Simulation summary

elementary step N₂H₄* → NH₂NH* + H* on O-covered Mo(110) with 10.7 preadsorbed O atoms per nm², supercell area of 1.12 nm²; RPBE//rev-vdW-DF2 (remark: the layer rearranges into a lower form than its reference; the layer has a lower arrangement that the search missed; the barrier may be too high, as the path starts above the reactants' lowest state); reverse barrier referenced to the products adsorbed separately 1.83 eV
the reaction CH3CH2I* → CH2CH2I* + H* on Ru(0001) precovered with 5.9 CH3 per nm², 1.02 nm² cell; r2SCAN+rVV10//rev-vdW-DF2 (remark: the same calculation in rev-vdW-DF2 missed its lab check on clean surfaces' barriers; an adsorbed state may be short-lived; the saddle is mainly another motion than the bond's breaking; further bonds break past the saddle; the top lies below the separated reactants or products); reverse barrier referenced to the products adsorbed separately -0.09 eV
TiSi₂(111) surface reaction Si₃H₈* → SiH₃SiHSiH₃* + H* (C54 structure, Si-terminated slab, 10.3 at./nm² of preadsorbed Cl), supercell area of 1.36 nm²; rev-vdW-DF2 (remark: this method missed its lab check on clean surfaces' barriers; the surface itself rearranges; the layer rearranges into a lower form than its reference; an adsorbed state may be short-lived; the layer rearranges into a higher form than its reference, and a lower one may exist; the layer has a lower arrangement that the search missed; counts from the reactant's rearranged layer; the top may be too high, as its layer is in a higher form than the reactant's; may include a further rebuilding of the surface); reverse barrier referenced to the products adsorbed separately 1.76 eV
the reaction NH* → H* + N* on Rh(111) precovered with 13.9 F per nm², 1.01 nm² cell; r2SCAN+rVV10//rev-vdW-DF2 (remark: the same calculation in rev-vdW-DF2 missed its lab check on clean surfaces' barriers; an adsorbed atom has sunk below the surface; the slab's lower magnetic state isn't used); reverse barrier referenced to the products adsorbed separately 0.74 eV
dissociation of SiF₄* into SiF₃* and F* on the Si-terminated (112) surface of tetragonal MoSi₂ precovered with 7.3 Si/nm², supercell area of 1.24 nm²; r2SCAN+rVV10//rev-vdW-DF2 (remark: the same calculation in rev-vdW-DF2 missed its lab check on clean surfaces' barriers; the surface itself rearranges; the layer rearranges into a lower form than its reference; the search may have missed a lower arrangement of the layer); reverse barrier referenced to the products adsorbed separately 1.56 eV
the reaction SiH2SiH2* → 2 SiH2* on Co/Si-terminated CoSi(100) precovered with 12.8 Si per nm², 1.17 nm² cell; optB88-vdW//rev-vdW-DF2 (remark: the same calculation in rev-vdW-DF2 missed its lab check on clean surfaces' barriers); reverse barrier referenced to the products adsorbed separately 1.07 eV; E_TS(covered) − E_TS(clean), both relative to the gas phase 1.68 eV
loss of one O atom from adsorbed CO₂ to the Ir(111) surface, leaving CO* and O*, at an oxygen precoverage of 9.7 atoms per nm², supercell area of 1.03 nm²; RPBE//rev-vdW-DF2 (remark: the layer rearranges into a higher form than its reference, and a lower one may exist; the search may have missed a lower arrangement of the layer); reverse barrier referenced to the products adsorbed separately 0.80 eV; E_a,app (from the gas-phase reactant) 2.57 eV; E_TS(covered) − E_TS(clean), both relative to the gas phase 1.47 eV
reaction CO* → C* + O* on Al-terminated θ-CuAl2(001) precovered with 10.9 O per nm², supercell area of 1.46 nm²; optB88-vdW//rev-vdW-DF2 (remark: the same calculation in rev-vdW-DF2 missed its lab check on clean surfaces' barriers; the surface itself rearranges; the layer rearranges into a higher form than its reference, and a lower one may exist; the layer has a lower arrangement that the search missed; the saddle has no imaginary mode on a rigid slab; may include a further rebuilding of the surface; the saddle is mainly another motion than the bond's breaking); reverse barrier referenced to the products adsorbed separately 3.62 eV